MACE-MPA-0+D3(BJ) (machine-learned potential) predicts that AgAuO$_{8}$I$_{2}$ (#160) has a ΔE$_{f}$ of -0.1 eV atom⁻¹.
PET-OMat-S (machine-learned potential) gives Ni$_{8}$Ge$_{3}$Si$_{5}$ (#8) a ΔE$_{f}$ of -0.4 eV atom⁻¹.